Computed values

barium chromium sulfide (BaCrS3) (P6_3/mmc), (10-10) surface, 11.4 Å film; DFT (r2SCAN); magnetic moment per atom 0.40 μB per atom
Li2HgBr4 (P-42m), Ga substituting for Hg, 1 in 4; PBEsol+D3(BJ); computed maximum bandgap in the neighbourhood of the Fermi energy 2.163 eV; computed occupied-unoccupied gap 0.000 eV
cesium rubidium calcium hydride (CsRbCa2H6) (Fm-3m); HSEsol; orientationally averaged effective hole mass (harmonic average) 1.001 m0; Hill-averaged shear modulus G_H 21.25 GPa; VRH Young's modulus 50.19 GPa; E_mix (ref. RbCaH3 and CsCaH3, both Pm-3m) 0.816 meV per atom; ν (Hill average) 0.181; aggregate compressional wave velocity V_P 4.457 km/s
CsSnTe2S (P-1), Cl_S, 1 in 6; DFT (PBEsol); avg. dopant–NN distance (2 neighbors) 2.904 Å; ΔV/V (per-atom volumes) -0.491 %
TiPSe (Immm), (001) surface, 12.0 Å film; DFT (r2SCAN); near-Fermi-level density of states (DOS, window half-width ≈ 0.2 eV) 0.403 states/eV per atom
cesium scandium fluoride (CsSc2F7) (Cmmm), neutral F_i, 30-atom cell; DFT-LDA; computed maximum bandgap in the neighbourhood of the Fermi energy 4.720 eV; computed occupied-unoccupied gap 0.873 eV
ScTi2Zn6 intermetallic (P6/mmm), (10-10) surface, 6.4 Å film; hybrid DFT (HSE06); computed VBM–CBM gap 0.00 eV
Hf5S8Se2 (P3m1), neutral S vacancy (site 2 of 8), 45-atom cell, from the pure elements; r2SCAN+D3(BJ)-ATM; formation energy 4.52 eV
wurtzite-derived BeSiN2, Ge_Si, 1 in 8; DFT (r2SCAN); ΔE_sub 2.65 eV
HfTi2Ga2 intermetallic (P4/mbm), (100) surface, 7.2 Å film; DFT (r2SCAN); work function Φ 4.02 eV
scandium cobalt silicide (Sc2Co2Si) (C2/c); DFT (r2SCAN); mean atomic volume 15.0 A^3/atom
cesium nickel bromide (Cs2NiBr5) (I4mm), (100) surface, 7.5 Å film; HISS; highest spin moment of any atom 1.269 μ_B
NbMoRu6 intermetallic (P4/mmm), W_Nb, 1 in 4; MS-B86bl (remark: doubtful: it includes the strain energy of another functional's geometry); ΔE_sub 0.46 eV
CoPt2Pd intermetallic (R-3m); HSE12; magnetic moment per atom 0.79 μB per atom
strontium calcium iridium silicide (SrCaIr2Si2) (P4mm); optB88-vdW; near-Fermi-level density of states (DOS, window half-width ≈ 0.4 eV) 0.473 states/eV per atom
Be12Mo intermetallic (I4/mmm), neutral Va_Be (10-fold site), 52-atom cell; hybrid DFT (HSE06); near-Fermi-level density of states (DOS, window half-width ≈ 0.4 eV) 0.126 states/eV per atom